compound; space group; case; method; remark; result
BiGaO3; R-3; sulfur atom occupying an oxygen lattice site (SO), 1/24 substitution; HSE06; doubtful: it relaxed to a cell whose proportions differ from the given one's by over 8%; substitution energy E_sub 2.1 eV
Mg2C; Fm-3m; -; HSE06; -; cell volume per atom 13 Å3/atom
YIrGa; Pnma; -; r2SCAN; -; density of states within about 0.4 eV of the Fermi energy 0.557 states/eV per atom
CaPt3Al2; P6/mmm; -; OFR2; doubtful: it includes the strain energy of another functional's geometry; ΔH_f -1.0 eV/atom
Cd3ZnSe4; I-42m; -; r2SCAN; -; "modulus of rigidity (Hill average) 18.31 GPa; VRH-averaged elastic modulus E 49.48 GPa; C11 69.82 GPa; C12 48.27 GPa; C13 48.26 GPa; C33 69.23 GPa"
HfPt2S3Se3; Cm; two-dimensional structure, thickness of 2 layers; HSE06+D3; -; cleavage energy 0.3 J m⁻²
MnCo3Ga4; P4/mmm; -; HSE06; doubtful: it includes the strain energy of another functional's geometry; ΔH_f -0.1 eV/atom
Y2Ge2O7; P43212; -; SevenNet-0+D3(BJ) (machine-learned potential); -; K_0 136 GPa